DFT results

* rhombohedral HgP (space group R-3m): r2SCAN+rVV10 bulk modulus 34 GPa
* monoclinic CrAlO3 (space group C2/c): r2SCAN+U maximum local magnetic moment 2.45 μB, magnetisation μ0M 0.00 T, energy gain of the FM state over the most stable alternative spin configuration -7 meV per magnetic atom